At the r2SCAN+rVV10 level, the reaction Ge2H6(g) + H* → GeH3* + GeH4(g) (exchange with a surface group; the molecule's Ge atom gives one of its own H atoms to the leaving group, and takes the surface's) at a surface Si atom on H-passivated Si(001)-(2×1) (2.36 nm² slab cell) (remark: not checked against measurements; a lower path may exist) shows an activation barrier (from the adsorbed state) of 1.78 eV, a transition-state energy (relative to the separated reactants) of 1.44 eV, a reverse barrier (from the adsorbed products) of 1.73 eV and an overall barrier (largest rise from any state to a later one, desorption included) of 1.78 eV.
According to r2SCAN+rVV10, Zn-doped wurtzite BeO with Zn on 50% of cation sites (σ = 0, single SQS configuration, Be24Zn24O48) (remark: not checked against measurements) has an electromechanical coupling kt² of 5.1 %.
According to rev-vdW-DF2, atomic H on the stepped Ir(211) surface (least tightly bound of 7 adsorbed H per cell (9.6 per nm²), on its energetically most favorable site, with the others kept on the surface) has a largest displacement of a host atom (in the cell, from all its H atoms together) of 0.07 Å and a strain energy of the host lattice (in the cell, from all its H atoms together) of 0.14 eV.
According to r2SCAN + a Boltzmann-Landauer line model, a polycrystalline C54 TiSi2 interconnect line with no liner (aspect ratio of 2, T = 295 K, totally diffuse walls, grain length matching line width) (remark: not checked against measurements; some of the line model's inputs missed their lab checks) has a resistance per length (8 nm wide trench) of 3760 Ω/μm, a resistance per length (10 nm wide trench) of 2030 Ω/μm, a resistance per length (15 nm wide trench) of 682 Ω/μm, a resistance per length (20 nm wide trench) of 321 Ω/μm and a resistance per length (50 nm wide trench) of 33.6 Ω/μm.